DFT results

Q: What does HSE06 give for lithium on the gallium site next to silicon on the gallium site in hexagonal GaN (charge +1, spin 1, about C1 symmetry, nucleus: Ga with 4 N at 1.93 to 1.98 Å, 1.94 Å from the atom with the most spin) (remark: the isotropic part lacks core polarization)?
A: The isotropic ⁶⁹Ga hyperfine coupling a is -58.5 MHz and the axial ⁶⁹Ga hyperfine coupling b (A∥ = a + 2b) is 1.05 MHz.